Simulation summary

We ran rev-vdW-DF2//r2SCAN+rVV10 on the reaction [C6H6N]* + Hf(OtBu)4 → OtBu* + [C6H6N]Hf(OtBu)3 (Hf(OtBu)4 = tetrakis(tert-butoxo)hafnium) at a full inhibitor layer of aniline (bound by aniline → C6H6N* + ½ H2; 5.4 per nm²) on clean Cu(111) (supercell area of 1.48 nm²) (remark: not checked against measurements; a surface atom is drawn up, over an unknown barrier) and found that its final-state energy with products adsorbed, relative to reactants at infinite separation is 0.96 eV and its E(separated products) − E(separated reactants) is 2.08 eV. We ran r²SCAN on Pb-substituted m-phase ZrO2 (P21/c) with a Pb cation fraction of 6.25% and a compensating O-vacancy fraction of 3.12% (zero pressure, one Zr30Pb2O62 SQS) (remark: not checked against measurements) and found that its energy difference from the polar Pca2_1 phase, E − E(Pca2_1) is -14.9 meV per formula unit. We ran r2SCAN+rVV10 on isolated Ni atom on a suspended pristine 1H-WSe2 monolayer (adsorption geometry, 81-atom sheet under periodic boundary conditions) and found that its top filled electronic level, measured from the vacuum level on the side where the atom sits is -5.13 eV and its LUMO level, with the atom-side vacuum level as zero is -3.55 eV. We ran r2SCAN+rVV10//rev-vdW-DF2 on the formation of Ru(CO)3* and cyclo[CH2CHCHCHCHCH]* from Ru(cyclo[CH2CHCHCHCHCH])(CO)3* on the RuAl(100) surface terminated by Al atoms (remark: this method puts whole depositions too far uphill) and found that its energy of reaction with all species adsorbed separately is -1.94 eV. When tin substituting for silicon at a (0001) quadruple Shockley-type stacking fault, (4,4) in Zhdanov notation, in carborundum (SiC) (P6_3mc) (4H polytype, Zhdanov notation read towards the Si face, charge state 0) is calculated with r2SCAN (VASP), the V_rel (far from the fault) is 9.7 Å³. We ran r2SCAN-D4/SMD//B3LYP-D4 with no outer waters and a literature proton hydration energy on the acid dissociation [MnF(H2O)5]⁺ ⇌ [MnF(OH)(H2O)4] + H⁺ in water (remark: the same calculation in ωB97M-V/SMD missed its lab check; the method's mean absolute error on like measurements is 4.0 log units) and found that its pK_a at 25 °C is 13.0. We ran PBEsol on r2SCAN+rVV10 geometries on Ba-substituted perovskite SrTiO3 (7 Ba on Sr sites per 8 formula units) (one quasi-random atomic arrangement, vanishing stress tensor, symmetry R3m, pseudo-cubic axes a, b, c from shortest to longest) (remark: not checked against measurements) and found that its average BEC of Ti along a is 6.31 e, its avg. Ti Born effective charge (BEC, bb component) is 6.31 e, its mean Z*cc(Ti) is 6.31 e, its average BEC of O along a is -3.03 e, its avg. O Born effective charge (BEC, bb component) is -3.03 e and its mean Z*cc(O) is -3.03 e. We ran r2SCAN+rVV10//rev-vdW-DF2 on the reaction MoO(acac)2(OH)* → MoO(acac)2* + OH* on Mo(321) (acac: acetylacetonate) (remark: this method puts whole depositions too far uphill) and found that its energy of reaction with all species adsorbed separately is -1.05 eV. When HI on Al/Rh-terminated RhAl(110) is calculated with detailed balance with unit sticking on RPBE//rev-vdW-DF2 (remark: the same calculation in rev-vdW-DF2 missed its lab check on binding energies; some starts fell apart, so it may be short-lived), the log10(kd/s⁻¹) for desorption at 200 °C is 13.8, the log10(kd/s⁻¹) for desorption at 300 °C is 13.9 and the log10(kd/s⁻¹) for desorption at 400 °C is 14.0. We ran transition-state theory on r2SCAN+rVV10 on the reaction O-H* + SiMe2(C2H4CF3)(NMe2) → O-SiMe2(C2H4CF3)* + HNMe2 (SiMe2(C2H4CF3)(NMe2) = (dimethylamino)dimethyl(3,3,3-trifluoropropyl)silane) on methylated amorphous SiO2 (a model of SiOCH), with 2.8 Si-CH3 and 1.4 OH per nm² (1.45 nm² cell, gas at 10 Pa) (remark: not checked against measurements; one patch of a glass that a learned potential made; the slab may have a lower form) and found that its Ea for desorption of the gaseous product (Arrhenius, 250 °C) is 0.24 eV, its log10 of the prefactor of desorption of the gaseous product in s⁻¹ at 250 °C is 15.3 and its decadic logarithm of the rate constant for release of the gaseous product from the surface in s⁻¹ at 250 °C is 13.0. When chromium at the nickel position in MnP-type nickel monosilicide (Pnma) is calculated with PBEsol (remark: not checked against measurements), the lowest principal elastic dipole moment (positive sign: defect expands the lattice) is -0.3 eV, the median of the three elastic dipole tensor eigenvalues (positive when the crystal tends to expand) is 2.5 eV and the largest eigenvalue of the defect force-dipole tensor (positive when the defect expands the lattice) is 5.2 eV. When a vacancy–fluorine defect pair (V_O–F_O) in monoclinic hafnium(IV) oxide (defect charge -1, O sites with CN = 4 (host O–Hf 2.14–2.25 Å) and CN = 3 (host O–Hf 2.04–2.14 Å)) is calculated with r²SCAN (remark: such values missed their lab check, which had only other elements; the frozen core may make Hf's shifts 10 to 20% too large), the defect-induced change in the 4f binding energy of one hafnium atom 1.2 Å from the center of the defect (initial-state model, relative to the perfect crystal) is -1.20 eV, the defect-induced change in the 4f binding energy of one hafnium atom 2.4 Å from the center of the defect (initial-state model, relative to the perfect crystal) is -0.81 eV, the defect-induced change in the 4f binding energy of one hafnium atom 2.6 Å from the center of the defect (initial-state model, relative to the perfect crystal) is -0.94 eV, the defect-induced change in the 4f binding energy of one hafnium atom 3.0 Å from the center of the defect (initial-state model, relative to the perfect crystal) is 0.11 eV, the defect-induced change in the 4f binding energy of one hafnium atom 3.5 Å from the center of the defect (initial-state model, relative to the perfect crystal) is 0.09 eV and the defect-induced change in the 4f binding energy of one hafnium atom 3.7 Å from the center of the defect (initial-state model, relative to the perfect crystal) is -0.60 eV.